Simulation summary

| Formula | System | Functional | Remark | Segregation energy from a substitutional site in bulk TiSi2 (negative if bound) [eV] |
|---|---|---|---|---|
| cobalt substituted on a Si site at the CSL interface between C54-type TiSi2(001) and bilayer graphene | substituting for Si 2.1 Å from the interface plane, one solute atom per 0.59 nm², matched at 1:4 surface cells, rotated by 0.1°, graphene strained by -2.8% and -3.4%, with a the shortest axis and c the longest | r²SCAN+rVV10 | not checked against measurements; an idealized interface, with no sites tried inside the graphene; the solute relaxes over 1 Å off that site | -1.30 |